Computed values

Within DD-RSH-CAM, a neutral oxygen vacancy defect (site 4 of 4) in YScGe2O7 (space group C2, no. 5) (supercell of 33 atoms) is found to have a calculated largest gap near EF of 5.913 eV and a calculated electronic gap between occupied and empty levels of 5.913 eV.